Simulation summary

compound & symmetry & case & method & calculated band gap [eV] \\
\hline
tetragonal SnCaO2S & P4/mmm & at a pressure of 3 GPa & DFT (PBE) & 0.0 \\
KH2PO3S & Cm & +0.5% biaxial strain in the (010) plane & DFT (LDA) & 4.4 \\
trigonal Ga2InScO6 & P-3m1 & - & DFT (LDA) & 2.1 \\
orthorhombic TiHfN & Cmmm & - & SCAN & 0.0 \\
monoclinic Al5Cu4Ni & C2/m & cell parameters taken from AgCu4Al5 & DFT (PBE) & 0.0 \\
monoclinic ZnHg2Te3 & C2 & +0.5% [100] uniaxial strain & hybrid DFT (HSE06) & 1.3 \\
tetragonal Sn3Ti2O10 & P4_2/mnm & - & DFT (r2SCAN) & 2.3 \\
orthorhombic HgCd2BeTe4 & Pmm2 & - & DFT (PBE) & 0.7 \\